Computed values

formula, space group, case, functional, result
Ni3Au, "Pm-3m, no. 221", -, PET-OMat-S (machine-learned potential), lowest optical-branch frequency at the BZ center (negative for an imaginary mode) 134.8 cm⁻¹
MoReSn2S8, "P3m1, no. 156", "uniaxial ε_[11-20] = +2.4%, ε⊥ = 0", rev-vdW-DF2, "near-Fermi-level density of states (DOS, window half-width ≈ 0.4 eV) 0.228 states/eV per atom"
C (carbon), -, "2D slab, uniaxial strain εyy = +0.5%, y in-plane and ⊥ shortest lattice vector", rSCAN, lowest optical-branch frequency at the BZ center (negative for an imaginary mode) 897.9 cm⁻¹
LaYSc2O6, "P4/mmm, no. 123", -, DFT (r2SCAN), mean atomic volume 13.0 Å^3/atom